With DFT-HSE06, we obtain for Ti in an interstitial position (Ti_i) in monoclinic ZrO2 (remark: a lower state may be missing; less sure for a partly filled d or f shell; a charge may not be stable; the host's gap may be too narrow; this method missed its lab check) a transition level ε(1-/2-) measured down from the CBM of 0.16 eV.

Calculations on K in an interstitial position (K_i) in alpha-MoO3 with DFT-HSE06 (remark: a lower state may be missing; the host's gap is unsure; this method missed its lab check) yield a transition level ε(1+/0) measured down from the CBM of 0.30 eV.